θ-Al₂O₃, Hf on the Al site adjacent to Si on the Al site, charge -1, spin 1/2, on the Al site with 4 O at a mean 1.77 Å and the Al site with 6 O at a mean 1.93 Å, about Cs symmetry
functional: hybrid DFT (HSE06)
spin population summed over all Al atoms: 0.36 electrons
spin population summed over all Hf atoms: 0.31 electrons
spin population summed over all O atoms: 0.33 electrons
spin population summed over all Si atoms: 0.01 electrons

2H-AlN, C on the N site adjacent to Ga on the Al site, charge +1, spin 1, about C1 symmetry
functional: r²SCAN on HSE06 geometries
spin population summed over all Al atoms: 0.17 electrons
spin population summed over all C atoms: 1.16 electrons
spin population summed over all Ga atoms: 0.02 electrons
spin population summed over all N atoms: 0.65 electrons